Calculated properties

GeTiO4 (space group Cmmm) | GGA-PBEsol (remark: doubtful: two programs disagree under PBEsol) | lowest optical phonon at the zone centre (negative if imaginary): 118.8 cm⁻¹ | mean lattice thermal conductivity at 300 K: 20.05 W/(m K) | mean lattice thermal conductivity at 300 K with a single isotope of each element: 20.40 W/(m K)
PbLaZnNbO6 (space group R3) | GGA-PBEsol | static dielectric constant: 42
zircon-type bismuth vanadium tetraoxide, under biaxial strain of +0.75% in the (001) plane | vdW-DF-cx | lowest optical phonon at the zone centre (negative if imaginary): 62.16 cm⁻¹
ScHf2B6 (space group P6/mmm) | r²SCAN | lattice constant a: 5.435 Å | lattice constant c: 3.486 Å | density: 8.693 g/cm³ | mean distance to the nearest neighbour: 2.046 Å
YAuO2 (space group R-3m) | GGA-PBEsol | hole mass (harmonic mean over directions): 0.523 m_e | shear modulus (Hill average): 28.82 GPa | Young's modulus (Hill average): 80.33 GPa | elastic constant C11: 177.0 GPa | elastic constant C12: 68.26 GPa
VMnGa2 (space group F-43m) | DFT-LDA | formation energy: 0.0 eV per atom
Zn4RhNi (space group I4/mmm) | r²SCAN | resistivity times mean free path, ρλ (along c): 17.08 10⁻¹⁶ Ω m²
ScBiS2 (space group C2/c), -2.4% strain applied along the [010] axis | GGA-PBEsol (remark: doubtful) | energy relative to the unstrained cell: 2.924 meV/atom